crystal	case	method	result
alpha-cristobalite SiO2 (101) surface, single silanol coverage 4.9 /nm²	reaction O-SiHCl2* + OH → O-SiHCl(OH)* + Cl (ligand's substitution by a radical; following O-H* + SiHCl3 → O-SiHCl2* + HCl; the grafted Si is bonded to one O of the surface), 1.63 nm² surface cell	r²SCAN+rVV10	d_Si-O (new bond, final state) 1.63 Å
Si(111) surface with each topmost Si atom capped by a single OH	etch step (*Si)3Si(OH) + H2O(g) + H2O(g) → (*Si)2Si(OH)2 + *SiH + H2O(g) (H2O breaking the Si-Si back bond, with a second H2O as the proton's relay), 1.15 nm² surface cell	r²SCAN+rVV10	bond length d_Si–O in the product for the bond formed in the reaction 1.67 Å; bond length d_Si–H in the product for the bond formed in the reaction 1.50 Å